Cs<sub>2</sub>Ga<sub>2</sub>Br<sub>3</sub>Cl<sub>3</sub>(110) surface (space group Fmm2), 7.5 Å slab / MACE-MPA-0 (machine-learned potential) / surface energy σ 0.03 J/m²
Si<sub>2</sub>CGe(11-20) surface (space group P3m1), 6.8 Å slab / WC / surface energy σ 0.52 J/m²
ferroelectric orthorhombic ZrO<sub>2</sub>(100) surface, 10.6 Å slab / DFT-PBE (remark: doubtful: the cells may differ in a second way, such as a distortion that only some of them made, so their differences needn't come from the stated change) / surface energy σ 1.09 J/m² [measured: ZrO2 (phase not stated): mean surface energy 0.6 J/m²]
NiZnInSb(11-20) surface (space group P3m1), 6.4 Å slab / DFT-PBE / surface energy σ 0.76 J/m²